* gas-phase reaction NbHCl4 → NbCl3 + HCl: PBE0-D3(BJ)//ωB97M-V (remark: not checked against measurements; the products need a change of spin) enthalpy of activation at 298 K (one step) 172.3 kJ/mol